Simulation summary

OH-terminated amorphous SiO₂ (4.1 OH nm⁻²), MoO2Br2 adsorbed on a full inhibitor layer of acetic acid (bound by AcOH + OH* → C2H3O2* + H2O; 3.4 per nm²), 1.45 nm² supercell by optB88-vdW//r²SCAN+rVV10 (remark: not checked against measurements; one patch of a glass that a learned potential made; the slab has a lower form) → molecular adsorption energy (negative if bound) -0.91 eV
β-Si₃N₄(0001) surface terminated with 6.0 OH nm⁻² and 6.0 NH nm⁻², bis(ethylcyclopentadienyl)ruthenium adsorbed on a full inhibitor layer of (dimethylamino)trimethylsilane (bound by SiMe3(NMe2) + H* → SiC3H9* + C2H7N; 2.0 per nm²), 1.50 nm² supercell by optB88-vdW//r²SCAN+rVV10 (remark: not checked against measurements; the slab has a lower form) → molecular adsorption energy (negative if bound) -0.85 eV